Simulation summary

* monoclinic KHPO3F (P2_1, no. 4): r2SCAN electron band mass 0.56 m₀
* monoclinic KNaZnH4 (potassium sodium zinc hydride) (P2_1/m, no. 11): r2SCAN electron band mass 0.69 m₀